NiAuSb2 (P-3m1) by r2SCAN meta-GGA -> bulk modulus 103 GPa